Calculated properties

According to DD-PBE0 on HSE06 geometries, a Si vacancy (V_Si) in tetragonal zirconium(IV) silicate (ZrSiO4) [I41/amd, no. 141] (charge -1, spin 1/2, about C1 symmetry, nucleus: Zr with 8 O at 2.10 to 2.28 Å, 3.1 Å from the atom with the most spin) (remark: the state is in doubt; the isotropic part lacks core polarization) has a b(⁹¹Zr) (axial hf coupling, A∥ = a + 2b) of -0.60 MHz. At the r2SCAN on HSE06 geometries level, a substitutional C impurity at the O site (C_O) in monoclinic zirconium(IV) oxide (charge +3, spin 1/2, on the O site with 3 Zr at a mean 2.09 Å, about C1 symmetry, nucleus: Zr with 7 O at 2.09 to 2.23 Å, 2.92 Å from the atom with the most spin) (remark: the isotropic part lacks core polarization; in a test radical the isotropic part was over 25% off the all-electron value) shows a b(⁹¹Zr) (axial hf coupling, A∥ = a + 2b) of -1.71 MHz.